Within HISS, the (11-20) face of BaCo2F6 (barium cobalt fluoride) [P-31m] (10.6 Å thick film) is found to have an ionization energy of 7.9 eV.
Within TM, Sn substituting for Ni in Ni [Fm-3m] (1 in 27) (remark: doubtful) is found to have a M_tot per cell of 14.65 Bohr magnetons.